Computed values

Formula & Symmetry & System & Theory & Remark & Result \\
\hline
LiLa2FeO6 & R-3, no. 148 & substitutional Ta impurity at the La site, 1/8 substitution & HLE16 & not the ground state & net spin moment of the cell 14 μB; largest spin moment on one atom 3.241 μB \\
ilmenite-type ZnSnO3 & - & substitutional Y impurity at the Sn site, 1/8 substitution & MS0 & - & net spin moment of the cell 1 μB; largest spin moment on one atom 0.096 μB \\
ZrO2 & Pca21 & In substituting for Zr, 1 in 8 & r2SCAN & - & net spin moment of the cell 1 μB \\
reidite (ZrSiO4) & I4_1/a, no. 88 & substitutional Ag impurity at the Si site, 1/4 substitution & PBEsol & - & net spin moment of the cell 1 μB; largest spin moment on one atom 0.269 μB \\
chalcopyrite ZnSiP2 & I-42d, no. 122 & substitutional Ru impurity at the Zn site, x_Ru = 6.25% & r2SCAN & - & net spin moment of the cell 2 μB; largest spin moment on one atom 0.864 μB \\
AgMnInTe3 & P1, no. 1 & substitutional Se impurity at the Te site (next to 1 Ag, 1 In and 2 Mn), 1/18 substitution & r²SCAN+rVV10 & - & net spin moment of the cell 0.000 μB; largest spin moment on one atom 4.463 μB \\
LaYRu4 & F-43m, no. 216 & substitutional Co impurity at the Ru site, 1/16 substitution & N12 & doubtful & net spin moment of the cell 0.399 μB \\
SrLaFeSnO6 & Pc, no. 7 & substitutional Sb impurity at the Sn site, 1/4 substitution & r²SCAN+rVV10 & not the ground state & net spin moment of the cell 19 μB; largest spin moment on one atom 3.994 μB \\
wurtzite ZnSe & P63mc & W substituting for Zn, 1 in 18 & LDA & doubtful: the moment doesn't fit the electron count, so bands are partly filled on this k-mesh & net spin moment of the cell 2.482 μB; largest spin moment on one atom 1.670 μB \\
ordered Mg0.625Zn0.375O & P2/m, no. 10 & substitutional Ag impurity at the Mg site (site 3 of 3), 1/10 substitution & LDA & doubtful: the moment doesn't fit the electron count, so bands are partly filled on this k-mesh & net spin moment of the cell 0.785 μB; largest spin moment on one atom 0.303 μB \\
BaMgPF & P4/nmm & neutral P vacancy, 64-atom cell & r2SCAN & doubtful: the moment doesn't fit the electron count, so bands are partly filled on this k-mesh & net spin moment of the cell 0.750 μB; largest spin moment on one atom 0.025 μB \\
Sr3Sn2O7 & Cmcm, no. 63 & substitutional K impurity at the Sr site (5-fold site), 1/12 substitution & HSE06 & - & net spin moment of the cell 1 μB \\
ScSeCl & - & neutral Sc vacancy in a sheet, periodic cell with 36 atoms & PBEsol & doubtful: the moment doesn't fit the electron count, so bands are partly filled on this k-mesh & net spin moment of the cell 0.500 μB; largest spin moment on one atom 0.190 μB \\
B4P2AsSb & R3m, no. 160 & neutral Sb vacancy, periodic cell with 72 atoms & PBEsol & - & net spin moment of the cell 0.999 μB; largest spin moment on one atom 0.319 μB \\
alpha-Y2NCl3 & - & substitutional O impurity at the Cl site (3-fold site), 1/12 substitution & r2SCAN & - & net spin moment of the cell 1 μB; largest spin moment on one atom 0.763 μB \\
ordered Ga0.5Al0.5Te0.375Se0.625 & P3m1, no. 156 & substitutional P impurity at the Se site (site 2 of 5), 1/20 substitution & HSE06+D3(BJ) & doubtful & net spin moment of the cell 1 μB; largest spin moment on one atom 0.192 μB \\
thortveitite-type Y2Si2O7 & - & substitutional Ag impurity at the Y site, 1/6 substitution & r²SCAN+D3(BJ)-ATM & - & net spin moment of the cell 2 μB; largest spin moment on one atom 0.779 μB \\
RhTe6I3 & R-3c, no. 167 & substitutional Ni impurity at the Rh site, 1/4 substitution & r²SCAN+rVV10 & - & net spin moment of the cell 1.001 μB; largest spin moment on one atom 0.742 μB \\
ordered Cd0.125Zn0.875S0.75Se0.25 & P3m1, no. 156 & neutral Zn vacancy (site 4 of 7), periodic cell with 48 atoms & HSE06 & doubtful: differences from other cells or methods may come from unequal k-meshes, smearings or other settings & net spin moment of the cell 0.000 μB; largest spin moment on one atom 0.000 μB \\
diamond (C) & - & neutral interstitial H atom, periodic cell with 54 atoms & LDA & doubtful: the moment doesn't fit the electron count, so bands are partly filled on this k-mesh & net spin moment of the cell 0.781 μB; largest spin moment on one atom 0.333 μB \\
Ra2ZrO4 & I4/mmm, no. 139 & neutral Ra vacancy, periodic cell with 35 atoms & optB86b-vdW & - & net spin moment of the cell 2 μB; largest spin moment on one atom 0.157 μB \\
CaTlTeI & - & substitutional S impurity at the I site in a sheet, 1/9 substitution & r2SCAN & - & net spin moment of the cell 1 μB; largest spin moment on one atom 0.438 μB \\
Fe7Al4Ge6 & Im-3m, no. 229 & substitutional Cu impurity at the Fe site (6-fold site), 1/14 substitution & PBEsol & doubtful & net spin moment of the cell 14.4 μB \\
InAsS3 & - & substitutional Si impurity at the As site in a sheet, 1/4 substitution & r2SCAN & doubtful & net spin moment of the cell 0.333 μB; largest spin moment on one atom 0.072 μB \\